(110)-oriented silicon with hydrogen surface termination outside the reaction site, band of the Si-H stretch of SiH bonded to three Si (one mode per cell) at the reacting site after the step SiH3* → SiH* + H2(g) (at two bonded surface atoms (Si-SiH3 and Si-H)), 1.3 nm² supercell by DFT (PBEsol) (remark: not checked against measurements; the product may have lower forms) -> IR intensity per cell with the field normal to the surface 4.1 km/mol